*SiHCl3 → *SiHCl2 + *Cl over Ni(111) by r²SCAN+rVV10//rev-vdW-DF2 (remark: not checked against measurements) → reaction energy (each species adsorbed separately) -1.86 eV
SiH2OC(CH3)(CHC(CH3)(O))(ads) → SiHOC(CH3)(CHC(CH3)(O))(ads) + H(ads) on Ir(211) by harmonic transition-state theory on rev-vdW-DF2 (remark: this method missed its lab check on barriers; a pose with a barely broken bond is lower; the saddle is mainly another motion than the bond's breaking) → log10 of the forward rate constant in s⁻¹ (200 °C) 10.4, log10 of the forward rate constant in s⁻¹ (300 °C) 10.7, log10 of the forward rate constant in s⁻¹ (400 °C) 11.0
W replacing Si at the (211) twin in C11b-structured WSi2, antisite areal density 1/0.85 nm⁻² by r2SCAN meta-GGA (remark: not checked against measurements) → Rice-Wang change in the work of separation per antisite atom (negative if embrittling) (antisite atom left where the cleavage finds it) 0.75 eV, change in the work of separation per area (antisite atom left where the cleavage finds it) 0.14 J/m², free-surface segregation energy from a substitutional site in bulk WSi2 (negative if bound) (antisite atom left where the cleavage finds it) -2.65 eV
amorphous InGaZnO4 (cooled at 270 K/ps), Ga atom (bonded to 4 O at 1.84 to 1.87 Å) (the lower in coupling of 2 such), defect-free, quenched sample 2 by LAK on r²SCAN geometries (remark: such values missed their lab check; a learned potential made the glass) → quadrupole coupling C_Q of ⁷¹Ga -9.4 MHz
single Zn atom on freestanding 1H-TaS2 monolayer with one S vacancy in the top S layer, at its adsorption site for approach from above, sheet supercell of 47 atoms by rev-vdW-DF2 → work function (on the atom's side) 5.70 eV
Mo at the symmetric [1-100] tilt grain boundary with (11-22) boundary plane in hcp Ru, replacing Ru at the most open boundary site, coverage of one solute atom per 0.95 nm² by r2SCAN meta-GGA (remark: this method missed its lab check) → segregation energy from a substitutional site in bulk Ru (negative if bound) -0.15 eV
clean (110) surface of tungsten, Br atom (in Br4Hf; bonded to Hf, and to W of the surface; one of 2 alike) of reacted HfBr4 (split into Br2Hf (on W) and 2 × Br (on W)), adsorbed at an areal density of 0.88/nm² by PBEsol ΔSCF on r²SCAN+rVV10 geometries (remark: not checked against measurements; other products may be lower) → core-level Br 3d5/2 binding-energy shift (relative to Br bonded to Hf in gaseous HfBr4, after adding the adsorbate-free surface's work function) -1.78 eV
ZrB2 (P6/mmm), dissolved W, rich limits set by the pure elements or spontaneous vacancies, ignoring other compounds by r2SCAN meta-GGA (remark: not checked against measurements; may not be converged with the cell's size; this route is in doubt) → equilibrium activation energy of diffusion as an interstitial, from its most stable site (Zr-rich) 12.02 eV, equilibrium activation energy of diffusion as an interstitial, from its most stable site (B-rich) 15.22 eV
interstitial H in amorphous In-Ga-Zn oxide (In:Ga:Zn = 1:4:1), mean over sites by HSE06 hybrid DFT (remark: a learned potential made the glass; not checked against measurements; in r2SCAN it would probably ionise first at some sites; a larger cell would probably lower r2SCAN's barrier at some sites) → lowest single-hop barrier (charge -1, from H on metal to a hydroxyl) 1.23 eV
a Si dangling bond (backed by two N and one O) near the interface of Si2N2O on Si(001), 3.4 Å into the amorphous Si2N2O from interface 2, total charge +1, reaction: Si-H + H on an anion → bare Si + H2 by HISS (remark: one path at one site in one model; the bonds that change differ from those named; not checked against measurements) → reverse barrier 0.93 eV
amorphous SiO2 with 4.1 OH per nm², band of the antisymmetric C-H stretch of CH3 bonded to C (6 modes per cell) at the reacting site after the step O-H* + Hf(NEtMe)4 → O-Hf(NEtMe)3* + HNEtMe, 1.5 nm² cell by r²SCAN+rVV10 (remark: one small patch, and a learned potential made the glass; the product may have lower forms) → mean length of the stretching bonds 1.093 Å, Cartesian force constant between the bond's two atoms (along the bond) 29.9 eV/Å²
gas-phase dissociation InH(OMe) → InH + OCH3 by r²SCAN-D4//ωB97X-D3(BJ) (remark: not checked against measurements) → bond dissociation energy at 0 K 1.87 eV
B-doped wurtzite Al0.75Sc0.25N with B on 8.33% of cation sites, (0001) film, equibiaxial strain 0%, one SQS realization, cell contents Al32Sc12B4N48 by r2SCAN meta-GGA (remark: the same calculation in r2SCAN+rVV10 missed its lab check) → optical permittivity perpendicular to c 4.87, optical permittivity along c 5.07
bare Co(0001), inhibitor layer of butanal (bound by butanal → C4H7O* + ½ H2), 1.47 nm² cell by optB88-vdW//r²SCAN+rVV10 (remark: r2SCAN+rVV10 missed its lab check on layers' densities and losses) → reaction energy per added molecule (from 0 to 0.7 per nm²) -0.90 eV, reaction energy per added molecule (from 0.7 to 1.4 per nm²) -1.01 eV, reaction energy per added molecule (from 1.4 to 2 per nm²) -0.76 eV, reaction energy per added molecule (from 2 to 2.7 per nm²) -1.03 eV, reaction energy per added molecule (from 2.7 to 3.4 per nm²) -1.00 eV, reaction energy per added molecule (from 3.4 to 4.1 per nm²) -1.15 eV
a free-standing (100) film of 8 cation layers cut from anatase (I41/amd) TiO2, 2×1 cell, with 4 HF taken up on each face per 72 Å² cell by LDA on r²SCAN+rVV10 geometries (remark: not checked against measurements) → surface energy (mean of both faces, relative to the crystal and free HF at 0 K) -0.5 J/m2, energy change from the bare film (per HF taken up, negative if favorable) -1.580 eV
O3* on Pt(111) by RPBE//rev-vdW-DF2 (remark: the same calculation in rev-vdW-DF2 missed its lab check on binding energies) → harmonic free energy of adsorption at 10 Pa (200 °C) 0.21 eV, harmonic free energy of adsorption at 10 Pa (300 °C) 0.46 eV, harmonic free energy of adsorption at 10 Pa (400 °C) 0.70 eV
amorphous phase of In-Ga-Zn-O with 3:1:1 cation stoichiometry, O atom (bonded to 1 In and 2 Ga; 2.42 Å from the defect) at an O vacancy holding one H (charge -1; as H on metal; the missing O was bonded to 3 In and 1 Ga; nearest metals Ga at 1.7 Å, In at 2.4 Å, In at 2.6 Å, In at 2.9 Å and In at 3.4 Å) by LAK on r²SCAN geometries (remark: such values missed their lab check; a learned potential made the glass; it may ionize in a larger cell; metals trap two of the electrons, and in HSE06 such forms are almost never as stable as charge +1; includes a lasting rearrangement of the glass) → quadrupole coupling C_Q of ¹⁷O 4.59 MHz
β-Si3N4, Ti_{Si}–V_{N} pair, charge -3, spin 1, on the N site with 3 Si at a mean 1.74 Å, about Cs symmetry, nucleus: Ti with 3 N at 2.02 to 2.11 Å and 2 Si at 2.48 Å, part of the defect and with the most spin by PBEsol on HSE06 geometries (remark: transition-metal guests' couplings missed their lab check; the ground state is unsure; much of the isotropic part may be the PAW potential's error; the orbital term is left out, and may be large) → isotropic ⁴⁷Ti hyperfine coupling a 9.39 MHz
gaseous SiF2(NEt2), name: (diethylamido)difluorosilicon by CCSD(T)//ωB97X-D3(BJ) (remark: not checked against measurements) → adiabatic ionization energy 6.88 eV, vertical electron affinity 0.88 eV, adiabatic electron affinity 1.80 eV, anion vertical detachment energy 2.70 eV
TiN (No. 225), substitutional Pt on the Ti site at the coherent (111) twin boundary with the mirror plane on the cation layer by r2SCAN meta-GGA (remark: not checked against measurements; the reference site may not be converged; a lower structure may be missing) → segregation energy (on the site nearest the fault plane, negative if bound) -0.971 eV, change in the fault energy per 1% of sites (estimated for a dilute random solution) -5.9 mJ/m²
amorphous phase of In-Ga-Zn-O with 3:2:1 cation stoichiometry, O atom (bonded to 1 In, 1 Ga and 1 Zn; 3.27 Å from the defect) at interstitial H (charge -1; as a hydroxyl; nearest metals Zn at 2.5 Å, Ga at 2.5 Å, In at 2.7 Å, In at 2.8 Å and Ga at 3.0 Å) by HSE06 on r²SCAN geometries (remark: such values missed their lab check; a learned potential made the glass; metals trap two of the electrons, and in HSE06 such forms are almost never as stable as charge +1) → quadrupole coupling C_Q of ¹⁷O 4.57 MHz
amorphous organosilica (SiCOH) with a quarter of its siloxane linkages replaced by Si-CH2-Si (represented by Si32C16O48H32), reaction Si-O + H2 → Si-H + H-O of one molecule with one Si-O bond, at the bond giving the lowest saddle point located by r²SCAN+rVV10 (remark: barely checked against measurements; the glass is a bond-switching model; probably about 0.2 eV too low, to judge by coupled cluster on molecules) → activation barrier (from the molecule's lowest state beside the bond) 2.28 eV
amorphous HfO2 with 6.7 OH per nm², reaction [C6H6N]* + Ru(tmm)(CO)3 → [C6H6N]Ru(tmm)(CO)2* + CO (Ru(tmm)(CO)3 = tricarbonyl(trimethylenemethane)ruthenium) at a full inhibitor layer of aniline (bound by aniline + OH* → C6H6N* + H2O; 4.2 per nm²), less one molecule per cell,, 1.19 nm² cell by optB88-vdW//r²SCAN+rVV10 (remark: not checked against measurements; from a constrained structure, not a true saddle; one patch of a glass that a learned potential made) → transition-state energy (relative to the separated reactants) 1.65 eV, activation barrier (from the adsorbed state) 2.35 eV
rock-salt MgO supercell with 1 of its 16 Mg atoms replaced by Sr, stress-free, space group Im-3m, pseudocubic axes a ≤ b ≤ c by r²SCAN+rVV10 (remark: this method missed its lab check) → soft-mode frequency along a 260 cm-1, soft-mode frequency along b 260 cm-1, soft-mode frequency along c 260 cm-1, soft-mode share of the ionic permittivity along a 0.16, soft-mode share of the ionic permittivity along b 0.16, soft-mode share of the ionic permittivity along c 0.16